When a neutral Bi vacancy in rhombohedral BiFeO3 [R3c] (30-atom cell, from the pure elements) is calculated with DFT-PBEsol, the formation energy E_f is 3.42 eV.
When the neutral V_Cd defect (site 6 of 6) in trigonal Cd6S5Se [P3m1, #156] (36-atom supercell, referenced to the pure elements) is calculated with DFT-PBEsol, the formation energy E_f is 3.32 eV.